Within vdW-DF-C09, the trigonal VWAl(112̄0) surface (No. 156) (10.8 Å thick layer) is found to have a density of states within about 0.2 eV of the Fermi energy of 0.848 states/eV per atom. Within r2SCAN, a film with its surfaces parallel to the (101̄1) planes of MgSnP (≈8-Å-thick layer, indices in the ordered crystal's lattice basis) is found to have a density of states within about 0.2 eV of the Fermi energy of 0.432 states/eV per atom. A (10-10) film of Hf3RhPd2Al3 (about 12 Å thick (on the ordered crystal's own axes), with Li for the outermost Pd) was studied in HISS, where its density of states within about 0.2 eV of the Fermi energy equals 0.568 states/eV per atom. tetragonal LaRh₂P₂ (No. 129) was studied in vdW-DF3-opt2, where its density of states within about 0.2 eV of the Fermi energy equals 0.585 states/eV per atom. A film with its surfaces parallel to the (112̄0) planes of RuCu (thickness ~8 Å, Ir replacing the outermost Ru atoms) was studied in BEEF-vdW, where its density of states within about 0.2 eV of the Fermi energy equals 1.244 states/eV per atom. tetragonal MgMnSi (No. 129) was studied in LDA, where its density of states within about 0.2 eV of the Fermi energy equals 0.552 states/eV per atom, its spin polarisation in the vicinity of the Fermi level equals 2.16 % and its largest single-site spin moment (m_max) equals 1.644 Bohr magnetons. Within PBEsol, rhombohedral Zr₃NbN₄ (No. 166) is found to have a density of states within about 0.2 eV of the Fermi energy of 0.365 states/eV per atom. Within LDA, SnGe2 (I41/amd) is found to have a density of states within about 0.2 eV of the Fermi energy of 0.050 states/eV per atom. A film with its surfaces parallel to the (100) planes of Ni₂AuZn (≈8-Å-thick layer, indices in the ordered crystal's lattice basis) was studied in HSE12s (remark: doubtful: the cells may be in different spin or electronic states, so their differences needn't come from the stated change), where its density of states within about 0.2 eV of the Fermi energy equals 0.461 states/eV per atom. Within PBEsol, the rhombohedral Ni₂CuAl₂(112̄0) surface (No. 160) (5.3 Å thick layer) is found to have a density of states within about 0.2 eV of the Fermi energy of 0.607 states/eV per atom. orthorhombic BaZn₂Al₅ (No. 71) was studied in vdW-DF2, where its density of states within about 0.2 eV of the Fermi energy equals 0.283 states/eV per atom. Within PBEsol, the tetragonal CaPd₄Ge₂(001) surface (No. 136) (3.9 Å thick layer) is found to have a density of states within about 0.2 eV of the Fermi energy of 0.611 states/eV per atom.